Computed values

* decomposition of adsorbed CH3CHCHC to adsorbed CH2CHCHC and adsorbed H on the silicon-terminated (10-11) face of hexagonal MoSi2: RPBE//rev-vdW-DF2 forward barrier E_a,fwd, referenced to the adsorbed reactant 1.30 eV
* *HCHO → *HCO + *H on CO*-precovered Ru(0001), 9.8 CO* nm⁻², 1.02 nm² cell: rev-vdW-DF2 (remark: this method missed its lab check on clean surfaces' barriers) forward barrier E_a,fwd, referenced to the adsorbed reactant 0.36 eV, E_a of the reverse step, with the products adsorbed apart as the reference 0.76 eV, transition-state energy relative to that on the clean surface, both referenced to the gas phase 0.49 eV
* Rh(CH2CHCH2)(CO)2* dissociation into Rh(CO)2* and CH2CHCH2* on Rh(100): RPBE//rev-vdW-DF2 (remark: it probably has a faster way to split) forward barrier E_a,fwd, referenced to the adsorbed reactant 0.14 eV, apparent activation barrier, referenced to the gas-phase reactant -1.58 eV
* the reaction TiBr4* → TiBr3* + Br* on Al-terminated Al3Ti(110) precovered with 17.1 Al per nm², 1.4 nm² cell: optB88-vdW//rev-vdW-DF2 (remark: the same calculation in rev-vdW-DF2 missed its lab check on clean surfaces' barriers; DFT didn't follow the whole path) forward barrier E_a,fwd, referenced to the adsorbed reactant 0.05 eV, apparent activation barrier, referenced to the gas-phase reactant -0.75 eV
* the reaction OH* → H* + O* on Ir(211) precovered with 9.1 O per nm², 1.09 nm² cell: optB88-vdW//rev-vdW-DF2 (remark: the same calculation in rev-vdW-DF2 missed its lab check on clean surfaces' barriers; the layer rearranges into a higher form than its reference, and a lower one may exist; the layer has a lower arrangement that the search missed; the search may have missed a lower arrangement of the layer) forward barrier E_a,fwd, referenced to the adsorbed reactant 1.35 eV
* the reaction SiHCl3* → SiHCl2* + Cl* on Si-terminated NbSi2(10-12) precovered with 6.5 Br per nm², 1.53 nm² cell: optB88-vdW//rev-vdW-DF2 (remark: the same calculation in rev-vdW-DF2 missed its lab check on clean surfaces' barriers; the surface itself rearranges; the layer rearranges into a higher form than its reference, and a lower one may exist) forward barrier E_a,fwd, referenced to the adsorbed reactant 2.78 eV, E_a of the reverse step, with the products adsorbed apart as the reference 2.08 eV, apparent activation barrier, referenced to the gas-phase reactant 2.32 eV
* reaction Ni(Me-amd)2* → Ni(CH3NC(CH3)NCH2)(Me-amd)* + H* on Al-terminated Ni2Al3(10-11), Me-amd: N,N'-dimethylacetamidinate: RPBE//rev-vdW-DF2 (remark: the barrier may be too low, as DFT didn't follow the whole path) forward barrier E_a,fwd, referenced to the adsorbed reactant 1.32 eV, apparent activation barrier, referenced to the gas-phase reactant -1.88 eV
* SiH2I2* dissociating to SiH2I* + I* on Co/Si-terminated CoSi(100) at 1.3 iPr-amd/nm², 1.56 nm² cell, iPr-amd: N,N'-diisopropylacetamidinate: r2SCAN+rVV10//rev-vdW-DF2 (remark: the same calculation in rev-vdW-DF2 missed its lab check on clean surfaces' barriers; the slab's lower magnetic state isn't used) forward barrier E_a,fwd, referenced to the adsorbed reactant 0.72 eV, E_a of the reverse step, with the products adsorbed apart as the reference 1.87 eV, apparent activation barrier, referenced to the gas-phase reactant -1.66 eV
* reaction Ru(acac)3* → Ru(CH3C(O)CC(CH3)O)(acac)2* + H* on Al-terminated RuAl(100) precovered with 22.3 Ru per nm², 1.61 nm² cell, acac: acetylacetonate: RPBE//rev-vdW-DF2 (remark: the search may have missed a lower arrangement of the layer) forward barrier E_a,fwd, referenced to the adsorbed reactant 1.13 eV, apparent activation barrier, referenced to the gas-phase reactant -1.92 eV
* the reaction MoBr3* → MoBr2* + Br* on Si-terminated Mo3Si(110) precovered with 17.7 Si per nm², 1.35 nm² cell: RPBE//rev-vdW-DF2 (remark: the surface itself rearranges; an adsorbed state may be short-lived; the search may have missed a lower arrangement of the layer) forward barrier E_a,fwd, referenced to the adsorbed reactant 0.01 eV
* reaction Al(iPr-amd)Cl2* → AlCl2* + iPr-amd* on Al/Cu-terminated η2-CuAl(001) (axes b < c < a), iPr-amd: N,N'-diisopropylacetamidinate: RPBE//rev-vdW-DF2 (remark: the reactant is unbound in this method, so this means little) forward barrier E_a,fwd, referenced to the adsorbed reactant 0.30 eV
* the reaction Cu(dmap)2* → Cu(dmap)* + dmap* on Al-terminated θ-CuAl2(001) precovered with 10.9 O per nm², 1.83 nm² cell, dmap: 1-dimethylamino-2-propoxide: r2SCAN+rVV10//rev-vdW-DF2 (remark: the same calculation in rev-vdW-DF2 missed its lab check on clean surfaces' barriers; the surface itself rearranges; the layer rearranges into a higher form than its reference, and a lower one may exist; an adsorbed state may be short-lived; it may split as it lands; the layer has a lower arrangement that the search missed) forward barrier E_a,fwd, referenced to the adsorbed reactant 0.54 eV
* reaction MoHCp(CO)3* → MoH(cyclo[CCHCHCHCH])(CO)3* + H* on Mo(110) precovered with 9.1 CO per nm², 1.75 nm² cell: rev-vdW-DF2 (remark: this method missed its lab check on clean surfaces' barriers; the barrier may be too high, as the path starts above the reactants' lowest state; a lower path, on which other bonds change too, may exist) forward barrier E_a,fwd, referenced to the adsorbed reactant 2.85 eV
* dissociation of adsorbed Al(CH3)2Cl into adsorbed Al(CH3)Cl and CH3 on the Al/Ni-terminated NiAl(110) surface bearing 3.2 PF3 per nm², 0.94 nm² cell: rev-vdW-DF2 (remark: this method missed its lab check on clean surfaces' barriers; it may split as it lands) forward barrier E_a,fwd, referenced to the adsorbed reactant 0.29 eV
* *CH3C(CH3)NCCHN → *CH3C(CH2)NCCHN + *H on the Co/Si-terminated CoSi2(110) facet: RPBE//rev-vdW-DF2 forward barrier E_a,fwd, referenced to the adsorbed reactant 1.33 eV
* bond scission step AlCl3* → AlCl2* + Cl* on the Al/Sc-terminated (111) facet of Al3Sc at an initial coverage of 7.7 Br* per nm², 1.16 nm² cell: RPBE//rev-vdW-DF2 (remark: the saddle has no imaginary mode on a rigid slab) forward barrier E_a,fwd, referenced to the adsorbed reactant 2.27 eV, apparent activation barrier, referenced to the gas-phase reactant 2.35 eV
* SiHBr* dissociation to SiBr* + H* over Si-terminated HfSi(210) (lattice constants b < c < a): r2SCAN+rVV10//rev-vdW-DF2 (remark: the same calculation in rev-vdW-DF2 missed its lab check) forward barrier E_a,fwd, referenced to the adsorbed reactant 0.52 eV
* the reaction Ni(EtCp)2* → Ni(EtCp)* + (EtCp)* on Ni/Si-terminated NiSi(111) precovered with 3.9 CH3 per nm², 1.54 nm² cell: RPBE//rev-vdW-DF2 (remark: a lower path may have been missed; DFT didn't follow the whole path; the reactant is unbound in this method, so this means little) forward barrier E_a,fwd, referenced to the adsorbed reactant 1.65 eV
* the reaction CH3F* → CH3* + F* on Al-terminated D023-ZrAl3(110): optB88-vdW//rev-vdW-DF2 (remark: the same calculation in rev-vdW-DF2 missed its lab check) forward barrier E_a,fwd, referenced to the adsorbed reactant 0.42 eV, apparent activation barrier, referenced to the gas-phase reactant 0.09 eV
* cyclo[CH2CH2CH2CH2CH2CH]* -> cyclo[CH2CH2CH2CH2CHCH]* + H* on Si-terminated Mo5Si3(110): r2SCAN+rVV10//rev-vdW-DF2 (remark: the same calculation in rev-vdW-DF2 missed its lab check; the barrier may be too low, as DFT didn't follow the whole path) forward barrier E_a,fwd, referenced to the adsorbed reactant 1.16 eV
* reaction Ti(cyclo[CCHCHCHCH])* → Ti* + cyclo[CCHCHCHCH]* on Si/Ti-terminated C54-TiSi2(131) (axes a < b < c): r2SCAN+rVV10//rev-vdW-DF2 (remark: the same calculation in rev-vdW-DF2 missed its lab check; DFT didn't follow the whole path) forward barrier E_a,fwd, referenced to the adsorbed reactant 1.84 eV
* the reaction C2* → 2 C* on Al/Co-terminated CoAl(110) precovered with 14.3 Al per nm², 0.91 nm² cell: optB88-vdW//rev-vdW-DF2 (remark: the same calculation in rev-vdW-DF2 missed its lab check on clean surfaces' barriers; an adsorbed state may be short-lived; the barrier may be too high, as the path starts above the reactants' lowest state; the surface itself rearranges) forward barrier E_a,fwd, referenced to the adsorbed reactant 0.90 eV
* SiH3N(CH3)2* → N(CH3)2* + SiH3* step on Si-terminated tetragonal-phase WSi2(112) at a pre-coverage of 14.5 Si nm⁻², 1.24 nm² cell: RPBE//rev-vdW-DF2 (remark: the search may have missed a lower arrangement of the layer) forward barrier E_a,fwd, referenced to the adsorbed reactant 0.43 eV, apparent activation barrier, referenced to the gas-phase reactant 0.33 eV, transition-state energy relative to that on the clean surface, both referenced to the gas phase -0.07 eV